DFT results

Task: estimate the DFT (r2SCAN) result for YRhSn2 (Cmcm, orthorhombic) (remark: metallic, and in good metals electrons carry most of the heat).
Answer: Pugh's ductility index (B/G) 2.59, longitudinal sound velocity 4.29 km s⁻¹, S-wave velocity V_S 2.17 km s⁻¹, average sound speed v_avg 2.43 km s⁻¹, T_D 259 K and amorphous limit of the lattice thermal conductivity 0.62 W/m·K

Q: What does DFT (r2SCAN) give for MoFe2Ni9 (P4/mmm) (remark: metallic, and in good metals electrons carry most of the heat)?
A: The Pugh's ductility index (B/G) is 2.21, the longitudinal sound velocity is 6.26 km s⁻¹, the S-wave velocity V_S is 3.33 km s⁻¹, the average sound speed v_avg is 3.72 km s⁻¹, the T_D is 496 K and the amorphous limit of the lattice thermal conductivity is 1.4 W/m·K.